First-principles data

We ran PBEsol on HSE06 geometries on the Hf_{Al}–Li_{Al} center in wurtzite AlN (charge +1, spin 1, about Cs symmetry, nucleus: Al with 4 N at 1.87 to 1.89 Å, 1.89 Å from the atom with the most spin, mean of 2 alike, the lower in isotropic coupling's size of 2 such) (remark: the isotropic part lacks core polarization) and found that its isotropic component of the aluminum-27 hyperfine interaction is -11.0 MHz and its b(²⁷Al) = (A_∥ − A_iso)/2 is 0.49 MHz. We ran r²SCAN on HSE06 geometries on the F_{O}–Zn_{Al} center in corundum (Al2O3) (charge +1, spin 1/2, about C1 symmetry, nucleus: Al with 6 O at 1.85 to 1.95 Å, 1.95 Å from the atom with the most spin) (remark: the isotropic part lacks core polarization) and found that its isotropic component of the aluminum-27 hyperfine interaction is -13.3 MHz and its b(²⁷Al) = (A_∥ − A_iso)/2 is 0.64 MHz. We ran HSE on the Al_{C}–B_{C} center in cubic diamond (C) (charge -1, spin 1/2, about C3v symmetry, nucleus: Al with 3 C at 1.78 Å and 1 B at 1.86 Å, part of the defect, 1.86 Å from the atom with the most spin) (remark: the isotropic part lacks core polarization) and found that its isotropic component of the aluminum-27 hyperfine interaction is 183 MHz and its b(²⁷Al) = (A_∥ − A_iso)/2 is 50.2 MHz. We ran DD-PBE0 on HSE06 geometries on the Al_{Y}–Al_{Y} center in cubic Y2O3 (charge -1, spin 1/2, on the Y site with 6 O at a mean 2.28 Å and the Y site with 6 O at a mean 2.28 Å, about C1 symmetry, nucleus: Al with 4 O at 1.82 to 1.86 Å, part of the defect, 3.26 Å from the atom with the most spin) (remark: the isotropic part lacks core polarization) and found that its isotropic component of the aluminum-27 hyperfine interaction is 27.6 MHz and its b(²⁷Al) = (A_∥ − A_iso)/2 is 0.65 MHz. We ran r²SCAN on HSE06 geometries on the Al_{Zr}–C_{O} center in monoclinic ZrO2 (charge 0, spin 1/2, on the O site with 3 Zr at a mean 2.09 Å, about C1 symmetry, nucleus: Al with 3 O at 1.78 to 1.89 Å and 1 C at 1.95 Å, part of the defect, 1.95 Å from the atom with the most spin) (remark: this charge is never the stable one; the isotropic part lacks core polarization) and found that its isotropic component of the aluminum-27 hyperfine interaction is -37.6 MHz and its b(²⁷Al) = (A_∥ − A_iso)/2 is 1.82 MHz.